Simulation summary

Crystal & System & Theory & Remark & Result \\
\hline
clean (0001)-oriented α-Al₂O₃ surface & surface Al atom (bonded to 5 O; 0.7 Å below the adsorbate-free surface's top heavy atom) beside intact adsorbed SnCl4, surface concentration Γ = 0.73 nm⁻² & HSE06 ΔSCF on r²SCAN+rVV10 geometries & its lab check passed, but had no case like this; partly dissociated, with a bond stretched by over 18%; at best metastable, as a reacted form is lower & core-level Al 2p3/2 binding-energy shift (relative to the substrate's own line) -0.15 eV \\
adsorbate-free β-Si₃N₄(101̄0) & Al atom (in AlCl; bonded to Cl, and to 3 N of the surface) of reacted AlCl3 (split into AlCl (on N) and 2 × Cl (on Si)), surface concentration Γ = 0.76 nm⁻² & HSE06 ΔSCF on r²SCAN+rVV10 geometries & not checked against measurements; other products may be lower & core-level Al 2p3/2 binding-energy shift (relative to Al bonded to 3 Cl in gaseous AlCl3) -2.41 eV \\
AlN(0001) with 75% F coverage relative to the top-layer Al sites & surface Al atom (bonded to 3 N and F; 1.8 Å below the adsorbate-free surface's top heavy atom; one of 2 alike) beside intact adsorbed EtOH, surface concentration Γ = 1.00 nm⁻² & r²SCAN ΔSCF on r²SCAN+rVV10 geometries & its lab check passed, but had no case like this; the slab has an unscreened polarization field; the slab's own field lowers the top's lines by roughly 0.55 eV against the substrate's; a bond of the surface opens & core-level Al 2p3/2 binding-energy shift (relative to the substrate's own line) 1.00 eV; initial-state part of the Al 2p3/2 shift (relative to the substrate's own line) 0.73 eV \\
hydroxyl-terminated beta-Ga₂O₃ (010) surface carrying 5.8 OH/nm² at terminal sites and 5.8 OH/nm² at bridging sites & Al atom (in AlCl2; bonded to 2 Cl, and to 3 O of the surface) of the adsorbed product of the step O-H* + AlCl3 → O-AlCl2* + HCl, surface concentration Γ = 0.73 nm⁻² & HSE06 ΔSCF on r²SCAN+rVV10 geometries & not checked against measurements; the product may have lower forms & core-level Al 2p3/2 binding-energy shift (relative to Al bonded to 3 Cl in gaseous AlCl3) -2.81 eV \\
OH-terminated amorphous Ta₂O₅ (4.7 OH nm⁻²) & Al atom (in CH3AlCl; bonded to C and Cl, and to 3 O of the surface) of the adsorbed product of the step O-H* + AlMe2Cl → O-AlMeCl* + CH4, surface concentration Γ = 0.79 nm⁻² & r²SCAN ΔSCF on r²SCAN+rVV10 geometries & not checked against measurements; one small patch, and a learned potential made the glass; the surface is metastable, as it has a lower form; the product may have lower forms & core-level Al 2p3/2 binding-energy shift (relative to Al bonded to 2 C and Cl in gaseous AlMe2Cl) -1.96 eV; initial-state part of the Al 2p3/2 shift (relative to Al bonded to 2 C and Cl in gaseous AlMe2Cl) -0.70 eV; final-state (screening) part of the Al 2p3/2 shift (relative to Al bonded to 2 C and Cl in gaseous AlMe2Cl) -1.26 eV \\
bare InAs(110) & Al atom (in C2H6Al; bonded to 2 C, and to 2 As of the surface) of the adsorbed product of the step AlMe3 → AlMe2* + Me*, coverage 0.64 per nm² & r²SCAN ΔSCF on r²SCAN+rVV10 geometries & not checked against measurements; the product may have lower forms & core-level Al 2p3/2 binding-energy shift (relative to Al bonded to 3 C in gaseous AlMe3) -1.47 eV; initial-state part of the Al 2p3/2 shift (relative to Al bonded to 3 C in gaseous AlMe3) 1.14 eV; final-state (screening) part of the Al 2p3/2 shift (relative to Al bonded to 3 C in gaseous AlMe3) -2.61 eV \\